Compound & System & Theory & Remark & Gibbs free energy of reaction at 25 °C [kJ/mol] \\
\hline
the aqueous reaction H2O + SiCl(OSiH3)3 → HCl + Si(OH)(OSiH3)3 & undissociated molecules at 1 mol/L in pure water, no explicit solvent & ωB97M-V/C-PCM//B3LYP-D4 & checked against only a few measurements & -14.8 \\